DFT results

## H interstitial in the interfacial region of HfO2 on Ga-terminated (001) GaAs, 4.4 Å into the amorphous HfO2 from interface 2, the lower cation-terminated (001) face of GaAs against HfO2, bonded to 1 O at charge +1, bonded to 2 Hf at charge -1, Fermi level at the VBM of GaAs, against H2 molecules
r²SCAN results
remark: one site in one model; includes a wider rearrangement of the stack; not checked against measurements
formation energy for a defect charge of +1: -1.61 eV

## HCOO adsorbed on Ru(0001) precovered with 1.3 hfac per nm², 1.59 nm² cell, hfac: hexafluoroacetylacetonate
rev-vdW-DF2 results
remark: this method missed its lab check on clean surfaces
reaction energy to form it from the gases H2O, CH4 and H2: 0.55 eV

## RuF adsorbed on Ru/Si-terminated CsCl-type RuSi(110) precovered with 14.4 Ru per nm², 0.97 nm² cell
r²SCAN+rVV10//rev-vdW-DF2 results
remark: the same calculation in rev-vdW-DF2 missed its lab check on clean surfaces; the surface itself rearranges; the program warned about an electronic state
formation energy E_f with respect to solid ruthenium and gaseous HF and H2: -1.26 eV
adsorption energy penalty vs. the clean surface (positive = weaker binding): -2.03 eV

## SiH3SiHSiH3 adsorbed on the silicon-terminated (112) face of tetragonal WSi2 already covered with 12.9 oxygen atoms per square nanometer, 1.24 nm² cell
rev-vdW-DF2 results
remark: this method missed its lab check on clean surfaces; the surface itself rearranges; may include a further rebuilding of the surface
ΔE_f [SiH4(g)/H2(g) reference]: -0.44 eV
adsorption energy penalty vs. the clean surface (positive = weaker binding): 0.69 eV